Calculated properties

formula, case, theory, remark, minimum Al–Ru bond length [Å], length of the longest aluminum–ruthenium bond [Å], smallest bond length d(Al–Al) [Å], longest Al–Al bond [Å], interatomic distance of the Al-Cl bond (substrate to adsorbate) [Å]
bare RuAl(110), "surface Al atom (bonded to 6 Ru and 3 Al, and to Cl of the adsorbate; level with the adsorbate-free surface's top heavy atom; one of 2 alike) beside reacted SiMe2Cl2 (split into C2H6Si (on Ru) and 2 × Cl (on Al and Ru)), coverage 1.00 per nm²", r²SCAN+rVV10, other products may be lower, 2.53, 2.66, 2.91, 2.99, 2.44